HfTiGa2 (No. 123) by r2SCAN-L -> cell volume per atom 16.8 Å^3/atom
AlInGa2As3Sb (No. 38) by HSE03 -> cell volume per atom 25.8 Å^3/atom
LiInSe2 (No. 115) by GGA-PBEsol -> lowest optical phonon frequency at Γ (imaginary shown as negative) 58.19 1/cm
BaMg2Ge2 (No. 139), with the lattice vectors of BaMg2Au2 by r2SCAN meta-GGA -> DOS within ~0.2 eV of EF 0.525 states/eV per atom, Drude ħω_p (rms average over x, y and z) 3.321 eV, ab-plane unscreened plasma frequency 3.553 eV, ωp ∥ c 2.802 eV, directionally averaged resistivity–mean free path product 20.66 10⁻¹⁶ Ω m², ρ0λ within the basal plane 18.93 10⁻¹⁶ Ω m²
In5Ge (No. 10) by r2SCAN meta-GGA (remark: doubtful: the cells may differ in a second way, such as a distortion that only some of them made, so their differences needn't come from the stated change) -> unit-cell edge length a 5.403 Å, cell parameter along the b axis 3.392 Å, unit cell dimension c 8.634 Å, average distance between Ge and its 8 nearest neighbours 3.071 Å
Cr2Ni (No. 69) by HSEsol -> DOS within ~0.2 eV of EF 0.555 states/eV per atom, mean Fermi velocity ⟨vF⟩ 4.800 10⁵ m/s
β-AgAlO2, biaxial ε∥ = -1.2%, (001) plane by r2SCAN meta-GGA -> strain energy Es 1.710 meV/atom, average of the two in-plane principal stresses (tension taken as positive) -1.863 GPa
Pb5Se4Te (No. 166), under 4 GPa pressure by optB88-vdW -> calculated band-gap energy 0.30 eV
SnGeSi4 (No. 156) by GGA-PBEsol (remark: without LO-TO splitting) -> ω_max(Γ) 469 1/cm
LiAgPb2Cl6 (No. 146) by r2SCAN meta-GGA -> lowest optical phonon frequency at Γ (imaginary shown as negative) 43.14 1/cm, average high-frequency dielectric constant 3.795, long-wavelength refractive index n∞ averaged over polarisation directions 1.948, signed birefringence (nε − nω) -0.035
CuMn2InS4 (No. 121) by B3LYP -> incompressibility 57 GPa
TiF (No. 166), under 3 GPa pressure by DFT-LDA -> DOS within ~0.2 eV of EF 0.327 states/eV per atom, mean Fermi velocity ⟨vF⟩ 1.699 10⁵ m/s
wurtzite CdSe, biaxial ε∥ = -2%, (10-10) plane by HSE06 hybrid DFT -> unit cell dimension c 6.946 Å, ρ 5.584 g/cm3, nearest-neighbor distance averaged over all atoms 2.643 Å, minimum first-shell distance around Cd 2.643 Å, distance from cadmium to the furthest atom in its first coordination sphere 2.653 Å, out-of-plane strain ε⊥ for the (10-10) orientation 2.147 % [observed: unstrained CdSe (P63mc): density 5.74 g/cm³ (300 K); unstrained CdSe (wurtzite, P63mc): a = 4.3, c = 7.007 Å]
LaAuGa2Al4 (No. 123) by PET-MAD-S 1.6 (machine-learned potential) -> cell volume per atom 19.3 Å^3/atom
Pb4ZnS3Se2 (No. 107) by GGA-PBEsol (remark: without LO-TO splitting) -> ω_max(Γ) 242 1/cm
Rb2TlKH4 (Cmmm) by DFT-LDA -> cell volume per atom 20.9 Å^3/atom
L10 MnNi (P4/mmm) by SOGGA11 -> net spin moment 2.20 μ_B/atom
CsRbS (P42/mmc) by r2SCAN+rVV10 (remark: doubtful: it includes the strain energy of another functional's geometry) -> formation energy from the elements -1.26 eV per atom
GaAl4As4P (No. 119) by GFN1-xTB (tight binding) -> incompressibility 65 GPa
LaGe (No. 62) by GGA-PBEsol -> room-temperature resistivity 66.9 μΩ·cm [observed: resistivity 67 μΩ cm (298 K)]
TaTiCN (Pmm2) by r2SCAN-L -> calculated band-gap energy 0.00 eV
La4Pd2Zn2BC (No. 139), +2.4% strain along the [100] axis, no transverse cell relaxation by PET-MAD-S 1.6 (machine-learned potential) -> strain energy Es 3.798 meV/atom, σ (uniaxial, tension positive) 2.167 GPa
LiSrCuF6 (No. 149), uniaxial strain ε = +2.25% along [1-100] by PBEsol+DMFT -> long-time d-shell moment in the paramagnet (maximum over sites) 1.791 Bohr magnetons, largest instantaneous d-shell moment m_inst 1.839 Bohr magnetons
TiNi2Si2 (No. 69) by MS-B86bl -> DOS within ~0.4 eV of EF 0.663 states/eV per atom